The point defect F_{O} (next to 2 Al and 1 Pt) in tetragonal PtAlO4 (space group I41md) (on 1 of 16 sublattice sites) was studied in N12 (remark: doubtful: it includes the strain energy of another functional's geometry), where its substitution energy equals -1.78 eV.
The point defect Ga_{Co} in orthorhombic WMoRu5Co (space group Amm2) (on 1 of 4 sublattice sites) was studied in r²SCAN+rVV10 (remark: doubtful: it includes the strain energy of another functional's geometry), where its substitution energy equals -0.72 eV.
Within PET-OMat-S (machine-learned potential), the point defect Pt_{Pd} (12-fold site) in rhombohedral Pd8AuSn6 (space group R-3) (on 1 of 16 sublattice sites) is found to have a substitution energy of 0.27 eV.
Within HSE06, the point defect Ag_{Zn} (site 1 of 5) in hexagonal IrZn15 (space group P-6m2) (on 1 of 45 sublattice sites) is found to have a substitution energy of -0.09 eV.
Within PET-MAD-S 1.6 (machine-learned potential), the point defect W_{Sb} (site 1 of 2) in triclinic Y6Bi2Sb3Te (space group P-1) (on 1 of 9 sublattice sites) is found to have a substitution energy of 6.87 eV.
The point defect W_{Hf} in cubic HfFe4Al (space group F-43m) (on 1 of 4 sublattice sites) was studied in HSE06 (remark: doubtful: it includes the strain energy of another functional's geometry), where its substitution energy equals 1.45 eV.
Within MS0, the point defect Ba_{Ca} in rhombohedral Ca2Rh3Pt (space group R-3m) (on 1 of 8 sublattice sites) (remark: doubtful: it includes the strain energy of another functional's geometry) is found to have a substitution energy of 1.22 eV.
Co substituting for Ni in YNi3Cu2 (space group P6/mmm) (1 in 18) was studied in LDA (remark: doubtful: it includes the strain energy of another functional's geometry), where its substitution energy equals 0.51 eV.
As substituting for Sb in USb (space group Pm-3m) (1 in 16) was studied in r2SCAN, where its substitution energy equals -0.48 eV.
Within HSE06, Cl substituting for S in MgZnS2 (space group P-4m2) (under +1.5% of biaxial strain in the (001) plane, 1 in 16) (remark: doubtful: it includes the strain energy of another functional's geometry) is found to have a substitution energy of 1.96 eV.
Within PBEsol, Zr substituting for Ta in TaNbNi2Al4 (space group Cm) (1 in 4) is found to have a substitution energy of -0.81 eV.
Within LDA, Sn substituting for Ge in Ti4Co7Ge6 (space group Im-3m) (1 in 12) (remark: doubtful: it includes the strain energy of another functional's geometry) is found to have a substitution energy of 1.29 eV.
Within r²SCAN+D3(BJ)-ATM, the point defect Ga_{Zn} in tetragonal Cu3Zn (space group I4/mmm) (on 1 of 9 sublattice sites) is found to have a substitution energy of -0.12 eV.
The point defect Hg_{Al} in rhombohedral In2CrAlO6 (space group R3) (on 1 of 4 sublattice sites) was studied in PBEsol, where its substitution energy equals 7.74 eV.
Pd substituting for Sb in rhombohedral Sb (space group R-3m) (1 in 32) was studied in PET-OMat-S (machine-learned potential), where its substitution energy equals 0.06 eV.
Within r²SCAN+rVV10, the point defect Ca_{K} (site 3 of 3) in monoclinic ordered K1.5Na0.5ZnSn (space group Pm) (on 1 of 12 sublattice sites) (remark: doubtful) is found to have a substitution energy of -0.20 eV.
The point defect Se_{S} (next to 1 Ca and 3 Mo) in rhombohedral CaMo6S8 (space group R-3) (on 1 of 16 sublattice sites) was studied in r²SCAN+SOC (remark: doubtful: it includes the strain energy of another functional's geometry), where its substitution energy equals 0.64 eV.
Within r2SCAN, the point defect Ga_{Cd} in cubic rubidium cadmium fluoride (on 1 of 7 sublattice sites) is found to have a substitution energy of 0.20 eV.
The point defect Ge_{Pt} in trigonal Pt2In3 (space group P-3m1) (on 1 of 12 sublattice sites) was studied in HSE06 (remark: doubtful: it includes the strain energy of another functional's geometry), where its substitution energy equals 3.05 eV.
The point defect Bi_{Te} (site 2 of 3) in monoclinic In4HgTe3 (space group P2/c) (on 1 of 12 sublattice sites) was studied in MS-PBEl (remark: doubtful: it includes the strain energy of another functional's geometry), where its substitution energy equals 0.72 eV.
Within PET-OMat-S (machine-learned potential), the point defect Hf_{Lu} in M'-lutetium tantalate (on 1 of 4 sublattice sites) (remark: doubtful: it relaxed to a cell whose proportions differ from the given one's by over 8%) is found to have a substitution energy of 1.39 eV.
The point defect Se_{W} in monoclinic barium tungstate (BaWO4) (space group C2/c) (on 1 of 4 sublattice sites) was studied in r2SCAN, where its substitution energy equals 6.20 eV.
Within LDA, the point defect Ru_{Rh} in triclinic Sr5RhAg2 (space group P-1) (on 1 of 4 sublattice sites) (remark: doubtful: it includes the strain energy of another functional's geometry) is found to have a substitution energy of 1.81 eV.
Rh substituting for Te (3-fold site) in GeAs2Te4 (space group R-3m) (1 in 16) was studied in HSE06 (remark: doubtful: it includes the strain energy of another functional's geometry), where its substitution energy equals -0.66 eV.
The point defect Ge_{S} in tetragonal tin disulfide (SnS2) (space group I41/amd) (on 1 of 16 sublattice sites) was studied in LDA (remark: doubtful: it includes the strain energy of another functional's geometry), where its substitution energy equals 2.57 eV.
Within PBEsol, the point defect Rh_{Si} in cubic nickel disilicide (NiSi2) (space group Fm-3m) (on 1 of 32 sublattice sites) (remark: doubtful) is found to have a substitution energy of -1.31 eV.
In substituting for Sn in Ga5AlSn (space group P4/mmm) (1 in 4) was studied in HSE06 (remark: doubtful: it includes the strain energy of another functional's geometry), where its substitution energy equals -0.12 eV.
The point defect Co_{Ni} in orthorhombic nickel monosilicide (NiSi) (space group Pmmn) (on 1 of 16 sublattice sites) was studied in PET-OMat-S (machine-learned potential), where its substitution energy equals -0.10 eV.
Within r2SCAN, the point defect P_{C} (next to 2 Nb, 2 Ta and 2 Ti) in tetragonal ordered TiTa0.5Nb0.5C2 (space group I4/mmm) (on 1 of 16 sublattice sites) is found to have a substitution energy of 1.92 eV.
Within SCAN, the point defect Pb_{As} (site 1 of 2) in tetragonal SrLaAs2O8 (space group I-4) (on 1 of 4 sublattice sites) (remark: doubtful: it includes the strain energy of another functional's geometry) is found to have a substitution energy of 5.25 eV.
Within r2SCAN, the point defect Ge_{As} in monoclinic Sc4Sb2AsTe (space group P2/m) (on 1 of 4 sublattice sites) is found to have a substitution energy of 1.22 eV.
Within PET-OMat-S (machine-learned potential), Pt substituting for Pd (site 1 of 5) in NbPd14Ag (space group P4/mmm) (1 in 28) is found to have a substitution energy of -0.09 eV.